Calculated properties

PBEsol gives BAlN2 (P3m1) a calculated lowest direct band-gap energy E_dir of 4.994 eV. HSE06@PBE gives GaB5N3P3 (P-6m2, hexagonal) (P = 2 GPa) a calculated lowest direct band-gap energy E_dir of 0.910 eV. HSE06@PBE gives W2MoO9 (Cmmm, orthorhombic) (biaxial ε_∥ = +1%, (010) plane) a calculated lowest direct band-gap energy E_dir of 2.531 eV. HSE03 predicts that Zr3TiSe8 (Pmm2, orthorhombic) has a calculated lowest direct band-gap energy E_dir of 1.084 eV.